Relaxed structures from a DFT study of interstitial O near the interface of SiO2 on Si(111)

They can include metastable forms and reference structures, such as a clean host or a free molecule. Learned potentials proposed many of the starting structures, and made any amorphous part.

A periodic cell (H6O86Si182, charge +1, net moment 1 μB), relaxed in HSE06:
274
Lattice="11.5491 0 0 0 13.3358 0 -0.2515 0.7446 30.4363" pbc="T T T"
Si 7.603 0.203 0.638
Si 9.537 3.615 0.552
Si 11.437 0.279 0.679
Si 1.947 3.447 0.735
Si 0.021 6.897 0.712
Si 3.744 6.93 0.714
Si 1.846 10.272 0.715
Si 5.598 10.33 0.693
Si 9.585 10.258 0.669
Si 3.769 0.388 0.772
Si 5.671 3.597 0.811
Si 7.614 6.851 0.834
Si 7.589 9.165 1.345
Si 7.644 2.461 1.392
Si 11.455 2.502 1.437
Si 1.846 12.516 1.432
Si 1.891 5.718 1.467
Si 9.609 5.8 1.471
Si 3.747 9.148 1.516
Si 11.492 9.132 1.483
Si 5.669 12.524 1.498
Si 9.539 12.473 1.464
Si 5.656 5.819 1.558
Si 3.821 2.501 1.742
Si 7.611 9.151 3.739
Si 7.638 2.467 3.773
Si 11.464 2.487 3.806
Si 1.861 5.774 3.822
Si 9.579 5.794 3.818
Si 11.47 9.132 3.827
Si 1.841 12.491 3.798
Si 5.682 12.493 3.844
Si 9.54 12.476 3.814
Si 5.677 5.823 3.883
Si 3.766 9.145 3.856
Si 3.783 2.484 4.024
Si 1.821 1.358 4.644
Si 9.55 1.365 4.598
Si 7.634 4.697 4.578
Si 11.487 4.692 4.629
Si 1.846 8.01 4.605
Si 9.53 8.031 4.58
Si 5.708 8.055 4.622
Si 3.756 11.378 4.624
Si 7.615 11.357 4.586
Si 11.472 11.366 4.592
Si 5.737 1.363 4.657
Si 3.772 4.725 4.689
Si 7.627 4.704 6.932
Si 9.538 8.021 6.944
Si 7.621 11.349 6.942
Si 11.466 11.359 6.943
Si 1.829 1.352 6.993
Si 5.716 1.355 6.993
Si 9.545 1.362 6.952
Si 3.771 4.721 7.002
Si 11.483 4.698 6.971
Si 1.848 8.018 6.955
Si 5.706 8.046 6.975
Si 3.762 11.369 6.98
Si 7.635 0.229 7.742
Si 1.859 3.589 7.75
Si 5.705 3.598 7.719
Si 9.547 3.594 7.718
Si 1.833 10.241 7.74
Si 9.548 10.24 7.734
Si 11.454 0.235 7.759
Si 3.774 0.257 7.774
Si 3.779 6.938 7.77
Si 7.621 6.919 7.763
Si 11.474 6.924 7.751
Si 5.698 10.265 7.764
Si 5.694 3.602 10.049
Si 3.771 0.254 10.137
Si 1.872 3.596 10.083
Si 9.544 3.6 10.056
Si -0.063 6.921 10.109
Si 3.779 6.921 10.116
Si 7.618 6.92 10.129
Si 1.823 10.229 10.091
Si 9.55 10.233 10.09
Si 5.699 10.258 10.119
Si 7.621 13.563 10.083
Si 11.452 13.567 10.107
Si -0.067 2.49 10.788
Si 7.61 2.475 10.779
Si 3.797 2.502 10.889
Si 1.863 5.804 10.913
Si 5.692 5.793 10.911
Si 9.563 5.815 10.877
Si -0.09 9.13 10.94
Si 3.762 9.146 10.873
Si 7.63 9.153 10.913
Si 1.834 12.447 10.87
Si 9.525 12.444 10.892
Si 5.706 12.476 10.921
Si -0.05 2.494 13.101
Si 7.604 2.472 13.094
Si 3.811 2.519 13.245
Si 9.581 5.811 13.223
Si 3.752 9.132 13.21
Si 1.823 12.423 13.213
Si 9.495 12.425 13.244
Si 1.871 5.79 13.279
Si 5.693 5.768 13.273
Si -0.106 9.117 13.319
Si 7.633 9.154 13.277
Si 5.703 12.474 13.284
Si 1.865 1.351 13.824
Si 9.554 1.379 13.769
Si 7.676 4.664 13.938
Si 5.69 8.023 13.94
Si 5.73 1.389 14.018
Si -0.062 4.674 14.027
Si 3.768 11.343 14.006
Si 1.86 8.014 14.058
Si 9.509 7.994 14.126
Si 11.423 11.361 14.064
Si 3.773 4.709 14.196
Si 7.585 11.348 14.182
O 9.536 1.594 15.372
Si 1.873 1.324 16.11
Si 7.726 4.609 16.261
Si 5.683 8.015 16.253
Si 3.739 11.334 16.345
Si 5.721 1.41 16.373
Si -0.026 4.675 16.387
Si 1.859 8.015 16.415
Si 11.354 11.344 16.425
Si 9.468 7.921 16.515
Si 3.779 4.719 16.643
Si 7.54 11.329 16.61
Si 9.588 1.389 16.995
Si 3.777 13.583 16.994
Si 7.447 6.759 17.139
Si 1.768 10.271 17.073
Si 1.826 3.424 17.15
Si 5.821 3.639 17.184
Si -0.057 6.902 17.202
Si 0.093 13.566 17.203
Si 3.844 7.047 17.319
Si 5.559 10.137 17.257
Si 9.472 10.136 17.309
Si 7.529 13.608 17.348
Si 9.639 3.706 17.41
H 3.722 13.62 18.473
O 1.556 2.936 18.715
O 6.919 6.458 18.692
O 1.689 10.355 18.7
O 0.732 13.659 18.722
O 6.193 3.874 18.785
O 4.13 7.459 18.912
O 5.269 9.843 18.87
O 9.515 9.906 18.949
O 9.81 4.144 18.977
O 7.163 13.736 18.951
Si 1.272 1.592 19.576
Si 0.154 6.904 19.555
Si 6.577 5.188 19.669
H 1.17 5.898 19.936
Si 4.551 8.743 19.852
O 0.636 8.371 20.098
Si 1.651 9.641 20.138
O 10.24 6.458 20.174
O 8.051 11.654 20.165
Si 7.981 13.252 20.243
O 9.466 0.56 20.257
O 2.619 1.127 20.316
Si 9.534 4.995 20.325
Si 8.93 10.328 20.396
O 7.933 4.99 20.523
O 3.168 9.249 20.512
O 0.13 1.893 20.671
O 5.311 5.378 20.67
O 5.535 8.499 21.134
O 7.987 9.22 21.082
O 1.163 10.752 21.193
Si 10.584 0.936 21.373
O 10.123 10.606 21.418
O 4.827 1.394 21.609
O 10.173 4.302 21.613
O 7.262 13.72 21.574
Si 3.229 1.482 21.754
O 11.267 12.91 21.897
Si -0.11 11.308 21.998
Si 6.705 9.159 22.067
O 2.761 2.971 22.187
Si 5.189 5.506 22.282
Si 6.055 0.855 22.494
O 9.97 1.845 22.57
O 1.377 6.813 22.587
O 6.29 10.624 22.619
O 6.625 6.113 22.678
O 3.926 6.414 22.759
Si 10.439 3.374 22.891
O 2.675 13.785 22.877
H 0.594 7.217 22.961
O 5.153 4.094 23.065
O 0.434 3.364 23.258
O 5.545 12.968 23.381
O 6.62 1.989 23.471
O 7.091 8.41 23.47
O 0.047 10.875 23.529
Si 1.994 3.378 23.56
Si 2.539 6.336 23.611
Si 6.026 11.54 23.919
Si 7.022 6.893 24.017
O 2.414 4.812 24.101
Si 6.002 3.288 24.171
O 9.715 4.001 24.176
Si 2.279 0.704 24.434
O 8.428 6.332 24.626
O 2.356 2.291 24.698
O 0.755 13.599 24.669
O 7.229 4.08 24.822
O 4.814 11.015 24.841
O 7.33 11.722 24.874
H 9.854 13.115 24.863
O 2.369 7.165 25
Si 0.716 10.59 24.955
O 2.296 10.871 24.974
Si 8.652 4.774 25.079
O 5.797 6.608 25.058
O 0.565 9.028 25.28
O 5.013 2.901 25.382
O 3.304 13.235 25.384
Si 3.542 11.651 25.607
Si 11.105 13.068 25.618
O -0.01 11.552 26.03
Si 1.462 7.949 26.078
Si 7.531 11.977 26.461
O 9.087 4.671 26.633
Si 5.73 6.281 26.645
O 7.503 13.546 26.834
Si 5.09 3.279 26.947
O 0.341 7.14 26.947
O 8.937 11.314 26.915
O 10.957 13.971 26.938
O 5.805 4.728 27.07
O 7.028 7.063 27.157
O 2.46 8.601 27.177
O 3.753 11.446 27.201
O 4.354 6.809 27.268
O 6.363 11.261 27.284
O 3.636 3.341 27.617
O 5.915 2.141 27.728
O 8.482 2.415 27.801
O 10.93 3.153 27.8
O 10.632 9.381 27.791
Si 7.297 1.358 27.949
O 1.566 1.78 27.91
Si 9.419 3.71 27.889
Si -0.031 1.662 28.029
Si 3.747 8.091 28.011
O 4.882 9.229 28.038
Si 5.013 10.833 28.011
O 9.466 7.061 28.077
Si 10.904 7.793 28.058
Si 9.316 10.281 28.092
Si 7.974 7.641 28.288
O 8.077 9.25 28.269
Si 2.681 2.637 28.693
O 9.224 4.423 29.337
O 7.312 0.741 29.442
O 11.098 1.081 29.478
O 0.001 7.615 29.522
O 3.358 7.691 29.517
O 9.488 11.104 29.468
O 5.067 11.348 29.532
O 3.497 1.574 29.617
O 1.97 3.805 29.585
O 7.292 7.22 29.674
H 1.61 10.976 29.661
H 5.263 4.353 29.769

A periodic cell (H12O171Si364), relaxed in HSE06:
547
Lattice="11.5491 13.3358 0 -11.5491 13.3358 0 -0.2515 0.7446 30.4363" pbc="T T T"
Si -2.005 3.615 0.56
Si -2.007 16.956 0.57
Si -0.102 0.28 0.704
Si 0.023 6.903 0.726
Si 3.748 6.932 0.732
Si -5.952 10.333 0.701
Si -1.968 10.26 0.676
Si 1.849 10.277 0.729
Si 5.607 10.335 0.704
Si -3.95 13.542 0.652
Si 7.615 13.544 0.663
Si -0.11 13.619 0.698
Si 1.957 16.79 0.749
Si 0.025 20.236 0.74
Si 3.756 20.269 0.741
Si -1.958 23.598 0.69
Si 1.85 23.612 0.741
Si 1.949 3.455 0.762
Si -7.773 13.73 0.8
Si 3.776 13.727 0.79
Si -5.877 16.935 0.835
Si 5.678 16.934 0.833
Si -3.931 6.855 0.852
Si -3.933 20.19 0.853
Si -3.962 9.169 1.354
Si 7.593 9.168 1.359
Si 1.849 12.521 1.441
Si -3.903 15.8 1.403
Si -0.087 15.842 1.445
Si 7.651 15.801 1.409
Si -0.092 2.503 1.453
Si 1.89 5.725 1.482
Si -1.938 5.801 1.479
Si -0.059 9.137 1.488
Si -7.798 9.15 1.533
Si 3.752 9.152 1.522
Si -9.697 12.52 1.454
Si -5.879 12.523 1.511
Si -2.012 12.475 1.468
Si 5.675 12.527 1.51
Si 9.546 12.475 1.485
Si -1.939 19.14 1.488
Si 1.898 19.057 1.485
Si -0.056 22.471 1.503
Si -5.891 19.157 1.578
Si 5.665 19.154 1.581
Si -7.731 15.841 1.766
Si 3.823 15.838 1.758
Si -0.081 2.49 3.827
Si -1.964 5.795 3.833
Si 1.863 5.778 3.841
Si -0.075 9.137 3.836
Si -3.935 9.155 3.752
Si 7.616 9.158 3.758
Si -9.702 12.497 3.823
Si -2.006 12.479 3.822
Si 1.846 12.496 3.811
Si 9.548 12.48 3.838
Si -3.906 15.806 3.787
Si -0.077 15.829 3.818
Si 7.646 15.806 3.795
Si -1.965 19.139 3.839
Si 1.874 19.111 3.846
Si -7.776 9.149 3.875
Si 3.772 9.15 3.866
Si -5.862 12.495 3.861
Si 5.69 12.498 3.862
Si -5.871 19.16 3.907
Si 5.689 19.158 3.908
Si -0.072 22.475 3.85
Si 3.793 15.823 4.044
Si -7.762 15.824 4.05
Si -3.907 4.696 4.601
Si -0.06 4.694 4.649
Si -2.015 8.033 4.584
Si 1.848 8.015 4.611
Si -5.836 8.057 4.634
Si 5.711 8.059 4.631
Si -7.788 11.381 4.639
Si -3.93 11.36 4.595
Si -0.074 11.37 4.596
Si 3.761 11.382 4.631
Si 7.621 11.363 4.605
Si -1.994 14.703 4.604
Si 9.555 14.703 4.619
Si -3.912 18.036 4.587
Si -0.057 18.033 4.639
Si 1.851 21.348 4.617
Si -2.015 21.376 4.598
Si -0.072 24.707 4.615
Si 3.769 4.726 4.713
Si -9.725 14.698 4.666
Si -5.809 14.701 4.668
Si 1.827 14.698 4.654
Si 5.744 14.701 4.676
Si 3.785 18.058 4.715
Si -3.917 18.046 6.942
Si -3.91 4.704 6.961
Si -0.066 4.699 6.996
Si 3.764 4.721 7.032
Si -2.006 8.027 6.953
Si 1.852 8.025 6.964
Si -5.837 8.051 6.989
Si 5.71 8.053 6.986
Si -7.781 11.375 6.997
Si -3.923 11.354 6.953
Si -0.079 11.365 6.951
Si 3.767 11.375 6.99
Si 7.629 11.36 6.967
Si -9.719 14.694 7.019
Si -5.828 14.697 7.006
Si -1.998 14.703 6.961
Si 1.836 14.695 7.005
Si 5.727 14.695 7.017
Si 9.551 14.703 6.978
Si -0.06 18.041 6.981
Si 3.792 18.054 7.035
Si -2.006 21.374 6.968
Si 1.854 21.36 6.969
Si -0.078 24.706 6.971
Si -1.997 10.245 7.738
Si 1.836 10.247 7.742
Si -3.91 13.57 7.748
Si -5.842 16.94 7.724
Si -1.998 16.935 7.723
Si -0.093 0.244 7.79
Si -1.997 3.592 7.754
Si 1.848 3.586 7.79
Si -3.923 6.924 7.771
Si -0.072 6.929 7.757
Si 3.782 6.943 7.776
Si -5.846 10.269 7.772
Si 5.702 10.271 7.77
Si -7.771 13.598 7.785
Si -0.09 13.576 7.763
Si 3.779 13.597 7.782
Si 7.643 13.574 7.773
Si 1.864 16.931 7.755
Si 5.727 16.928 7.764
Si -3.925 20.261 7.767
Si -0.072 20.266 7.757
Si 3.784 20.277 7.778
Si -1.996 23.593 7.766
Si 1.838 23.583 7.752
Si -1.998 3.598 10.102
Si 1.851 3.588 10.136
Si -3.925 6.928 10.138
Si -0.06 6.93 10.118
Si 3.783 6.929 10.122
Si -1.995 10.241 10.095
Si 1.828 10.238 10.095
Si -5.846 10.266 10.129
Si 5.704 10.267 10.126
Si -3.924 13.57 10.09
Si -0.092 13.574 10.113
Si 3.777 13.597 10.146
Si 7.632 13.574 10.122
Si 11.451 13.578 10.146
Si -5.849 16.947 10.054
Si -1.999 16.943 10.062
Si 1.876 16.942 10.089
Si 5.731 16.925 10.108
Si -3.925 20.264 10.132
Si -0.061 20.266 10.115
Si 3.782 20.264 10.123
Si -1.994 23.597 10.131
Si 1.83 23.574 10.104
Si -7.773 13.598 10.15
Si -3.936 15.817 10.779
Si -0.062 15.832 10.788
Si -0.089 2.48 10.886
Si -1.983 5.824 10.886
Si 1.867 5.812 10.912
Si -0.088 9.138 10.94
Si -7.783 9.151 10.88
Si -3.915 9.16 10.916
Si 3.766 9.154 10.872
Si -9.71 12.455 10.882
Si -5.84 12.483 10.926
Si -2.02 12.451 10.893
Si 1.838 12.453 10.871
Si 5.708 12.482 10.93
Si -7.746 15.847 10.89
Si 3.8 15.844 10.889
Si 7.649 15.796 10.886
Si -5.853 19.137 10.91
Si 1.864 19.149 10.914
Si 5.694 19.136 10.91
Si -1.984 19.158 10.877
Si -3.915 22.494 10.913
Si -0.086 22.472 10.944
Si 9.529 12.473 10.961
Si -3.939 15.817 13.095
Si -0.046 15.838 13.103
Si -0.083 2.483 13.227
Si -1.966 5.827 13.232
Si 3.761 9.147 13.209
Si -9.72 12.439 13.226
Si -2.05 12.435 13.248
Si 1.827 12.432 13.215
Si 7.661 15.792 13.233
Si -7.725 15.87 13.241
Si 3.807 15.866 13.24
Si -1.966 19.157 13.225
Si 3.756 22.478 13.219
Si 1.883 5.807 13.273
Si -0.103 9.128 13.321
Si -3.914 9.165 13.282
Si -5.844 12.483 13.291
Si 5.704 12.483 13.293
Si 9.503 12.481 13.332
Si -5.849 19.117 13.275
Si 1.868 19.14 13.28
Si 5.685 19.121 13.268
Si -3.912 22.495 13.273
Si -0.1 22.461 13.321
Si -9.662 14.704 13.832
Si -1.992 14.724 13.766
Si 1.867 14.692 13.822
Si -5.857 8.034 13.942
Si 5.694 8.035 13.937
Si -3.871 18.009 13.935
Si 7.665 18.026 13.932
Si -0.05 4.7 14.022
Si 1.866 8.028 14.041
Si -7.779 11.352 14.012
Si 3.767 11.352 14.012
Si -5.814 14.733 14.016
Si 5.716 14.735 14.019
Si -0.063 18.016 14.023
Si -2.039 8.008 14.131
Si -0.123 11.37 14.059
Si 9.573 14.718 14.115
Si -2.036 21.339 14.123
Si 1.861 21.36 14.062
Si -0.119 24.701 14.065
Si 7.588 11.35 14.176
Si -3.961 11.358 14.183
Si -7.77 18.057 14.189
Si 3.767 18.055 14.183
O -2.012 14.943 15.37
Si -9.619 14.68 16.113
Si 1.87 14.668 16.108
Si 7.691 17.986 16.245
Si -5.866 8.027 16.256
Si 5.692 8.033 16.252
Si -3.823 17.96 16.259
Si -0.013 4.711 16.369
Si 1.878 8.03 16.393
Si -7.806 11.341 16.354
Si 3.733 11.341 16.356
Si -0.191 11.352 16.422
Si 5.7 14.743 16.363
Si -5.81 14.757 16.37
Si -0.031 18.013 16.383
Si 1.861 21.363 16.422
Si -0.179 24.696 16.422
Si -2.08 7.938 16.526
Si 9.602 14.741 16.507
Si -2.074 21.274 16.517
Si -4.008 11.334 16.614
Si 7.542 11.33 16.593
Si -7.765 18.069 16.639
Si 3.769 18.062 16.628
Si -7.739 13.586 17.006
Si 3.767 13.587 17.003
Si -1.957 14.731 16.992
Si 1.826 3.449 17.149
Si 1.763 10.269 17.072
Si -11.476 13.622 17.059
Si 1.82 16.766 17.143
Si -4.094 20.111 17.133
Si 1.77 23.617 17.085
Si -1.927 3.679 17.231
Si -4.107 6.779 17.153
Si -0.039 6.928 17.167
Si 0.092 13.572 17.194
Si 7.602 13.639 17.166
Si -5.728 16.985 17.176
Si 5.8 16.973 17.156
Si -0.057 20.24 17.194
Si 3.854 7.056 17.304
Si -5.99 10.143 17.258
Si -2.073 10.153 17.313
Si 5.557 10.152 17.26
Si -4.01 13.611 17.342
Si 3.843 20.384 17.31
Si -2.068 23.495 17.296
Si -1.915 17.047 17.406
H -7.794 13.621 18.484
H 3.708 13.629 18.482
O -10.991 13.794 18.635
O 1.537 2.99 18.724
O -4.646 6.461 18.704
O 1.651 10.302 18.702
O 0.728 13.663 18.718
O 1.552 16.279 18.713
O -4.626 19.809 18.69
O 1.686 23.701 18.716
O 7.424 13.852 18.791
O -5.359 17.222 18.782
O 6.142 17.21 18.762
O -1.809 3.924 18.867
O 4.137 7.46 18.903
O -6.281 9.841 18.874
O 5.251 9.857 18.875
O -4.382 13.74 18.946
O 4.132 20.786 18.91
O -2.028 23.281 18.941
O -2.023 9.942 18.96
O -1.744 17.472 18.982
Si 0.176 6.843 19.5
Si -10.334 14.964 19.542
Si 0.152 20.226 19.543
Si 1.261 14.935 19.569
Si -4.975 18.538 19.66
Si 6.566 18.503 19.651
Si -6.997 8.733 19.847
Si 4.544 8.743 19.847
H 1.219 5.864 19.877
H 1.168 19.221 19.928
O -1.285 6.29 20.034
O 0.612 8.305 20.111
Si 1.622 9.585 20.137
O 8 11.688 20.112
O 0.635 21.691 20.089
Si 1.65 22.958 20.139
Si -2.015 4.838 20.2
O -3.536 11.651 20.187
Si -3.581 13.251 20.244
Si 8.039 13.294 20.158
O -1.306 19.782 20.179
O 9.547 13.822 20.331
O -2.084 13.864 20.267
O -8.985 14.43 20.255
O 2.598 14.468 20.327
Si -2.022 18.323 20.325
Si -2.631 10.338 20.403
Si -2.64 23.718 20.371
O -3.607 4.914 20.454
O 3.148 9.216 20.512
O -3.623 18.333 20.521
O 3.168 22.569 20.513
O 0.153 1.898 20.721
O 0.113 15.233 20.661
O -6.242 18.732 20.662
O 5.324 18.693 20.686
O -6.014 8.488 21.133
O 5.535 8.51 21.13
O -3.559 9.207 21.073
O -3.56 22.592 21.063
O 1.133 10.696 21.194
O 1.154 24.043 21.217
O -1.458 10.629 21.449
O 7.214 13.823 21.404
Si 10.642 14.244 21.431
Si -0.962 14.258 21.369
O -1.46 24.033 21.402
O -1.391 4.176 21.514
O -4.301 13.749 21.566
O -6.763 14.688 21.557
O 4.802 14.777 21.609
O -1.402 17.625 21.622
Si -8.364 14.783 21.694
Si 3.209 14.84 21.758
O -0.251 12.906 21.886
Si -0.114 11.3 22.002
Si -0.107 24.633 22.014
O -0.182 26.242 21.956
Si -4.84 9.145 22.059
Si 6.714 9.165 22.055
O -8.81 16.278 22.137
O 2.734 16.329 22.183
Si 5.201 18.83 22.295
Si -6.366 18.852 22.273
Si 6.073 14.232 22.424
Si -5.538 14.18 22.466
O 1.372 6.786 22.591
O -5.247 10.61 22.619
O 6.305 10.623 22.626
O 10.018 15.137 22.636
O -1.579 15.159 22.571
O 1.409 20.21 22.594
O -4.904 6.087 22.688
O -4.927 19.438 22.681
O 3.93 6.436 22.759
O -8.904 13.76 22.836
O 3.945 19.751 22.774
Si -1.105 3.36 22.861
O 2.674 13.807 22.89
Si -1.128 16.693 22.895
H 0.592 7.197 22.962
O -6.421 17.435 23.047
H 0.632 20.626 22.966
O 5.143 17.43 23.1
O 0.437 3.425 23.238
O -6.029 12.942 23.343
O 5.619 12.991 23.316
O 0.415 16.698 23.267
O 6.659 15.349 23.414
O -4.434 21.736 23.447
Si 2 3.372 23.519
O -4.455 8.397 23.462
O 0.056 10.888 23.538
O -5.008 15.311 23.466
O 0.016 24.156 23.537
Si 2.543 6.326 23.611
Si 1.976 16.732 23.56
Si 2.553 19.695 23.619
Si -5.528 11.533 23.909
Si 6.053 11.57 23.904
Si -4.521 6.885 24.022
Si -4.52 20.225 24.012
O -1.843 4.037 24.112
O 2.458 4.791 24.073
O 2.387 18.17 24.092
Si -5.587 16.627 24.164
Si 6.024 16.609 24.171
O -1.856 17.302 24.186
Si -9.277 14.021 24.398
Si 2.28 14.066 24.447
O -3.117 6.336 24.642
O -9.201 15.609 24.65
O -3.123 19.647 24.623
O -10.794 13.58 24.67
O 0.759 13.619 24.687
O 2.356 15.655 24.702
O -6.738 10.999 24.829
O 4.826 11.076 24.82
O -4.341 17.399 24.805
O 7.243 17.407 24.833
O -4.233 11.741 24.873
O 7.347 11.739 24.877
H -1.686 13.117 24.874
H 9.856 13.115 24.894
O 2.356 7.14 25.006
Si 0.732 10.602 24.962
O 2.311 10.896 24.977
O 2.386 20.502 25.022
Si 0.709 23.906 24.96
O 2.289 24.198 24.96
Si -2.883 4.773 25.072
Si -2.917 18.087 25.082
O 5.802 19.947 25.064
O -5.741 19.961 25.063
O 0.589 9.038 25.281
O -8.24 13.223 25.343
O 0.57 22.347 25.302
O 3.311 13.266 25.395
O 5.055 16.174 25.385
O -6.575 16.269 25.385
Si -8.01 11.641 25.592
Si 3.555 11.682 25.609
Si -0.438 13.076 25.633
Si -0.435 26.395 25.635
O 0.003 11.559 26.038
O -0.007 24.874 26.034
Si 1.463 7.944 26.084
Si 1.471 21.275 26.104
Si -4.023 11.984 26.462
Si 7.541 11.972 26.47
O -2.421 4.655 26.616
O -2.488 17.99 26.637
Si 5.73 19.604 26.649
Si -5.809 19.628 26.65
O -4.038 13.551 26.841
O 0.332 7.146 26.949
O -2.62 11.309 26.909
O 8.944 11.307 26.928
O 7.504 13.538 26.855
Si 5.096 16.585 26.947
O -0.592 13.973 26.955
O 10.989 13.957 26.959
Si -6.463 16.63 26.953
O 5.79 18.045 27.05
O 0.349 20.466 26.971
O -5.733 18.073 27.068
O -4.513 7.026 27.172
O 2.464 8.591 27.182
O -7.799 11.446 27.187
O 3.771 11.459 27.198
O -4.513 20.41 27.167
O 2.466 21.929 27.201
O 4.362 6.815 27.27
O 6.369 11.241 27.274
O -5.195 11.276 27.285
O 4.362 20.141 27.279
O 3.636 16.647 27.604
O -7.906 16.694 27.645
O -5.631 15.481 27.706
O -0.605 3.14 27.81
O -0.926 9.381 27.791
O 5.923 15.47 27.755
O -3.064 15.745 27.833
O 8.489 15.75 27.783
O -0.623 16.494 27.803
O -0.911 22.712 27.805
Si -2.115 3.703 27.891
O -9.964 15.119 27.93
O 1.561 15.119 27.929
Si -2.136 17.047 27.906
Si 3.749 8.088 28.025
O -6.66 9.233 28.026
O 4.875 9.234 28.046
Si -6.543 10.838 28.013
Si 5.021 10.836 28.019
Si -4.256 14.693 27.962
Si 7.311 14.691 27.969
Si -0.035 15.004 28.048
Si 3.76 21.424 28.029
Si -0.01 1.654 28.052
O -2.082 7.058 28.094
Si -0.646 7.796 28.071
Si -2.245 10.277 28.092
O -2.078 20.394 28.09
Si -0.639 21.125 28.082
Si -2.224 23.616 28.112
O -3.483 9.241 28.248
Si -3.577 7.632 28.299
Si -3.57 20.977 28.308
O -3.463 22.585 28.289
Si -8.856 15.981 28.723
Si 2.688 15.97 28.707
O -2.32 4.412 29.337
O -2.323 17.767 29.348
O -0.435 1.077 29.498
O 0.006 7.622 29.53
O 3.365 7.684 29.528
O -2.081 11.096 29.469
O -6.497 11.344 29.534
O 5.086 11.355 29.535
O -4.264 14.077 29.451
O 7.343 14.085 29.461
O -0.458 14.425 29.493
O 0.004 20.949 29.545
O 3.387 21.031 29.537
O -2.052 24.442 29.484
O 1.974 3.811 29.608
O -8.037 14.918 29.64
O 3.503 14.907 29.628
O 1.993 17.15 29.593
O -4.26 7.229 29.687
H 1.615 10.981 29.674
O -4.257 20.555 29.689
H 1.614 24.316 29.686
H -6.291 17.693 29.792
H 5.272 17.692 29.789
